When monoclinic PbScO(AsO4) [No. 15] is calculated with r2SCAN meta-GGA, the hole mass (along b) is 0.95 m_e, the hole mass (at 9° from the normal to the ab plane) is 2.3 m_e and the hole mass (at 9° from a) is 3.7 m_e.
We ran r2SCAN+U on monoclinic NiV2O6 [No. 15] and found that its mean Bader basin volume (Ni) is 8.9 Å³, its mean Bader basin volume (V) is 7.4 Å³ and its mean Bader basin volume (O) is 15.5 Å³.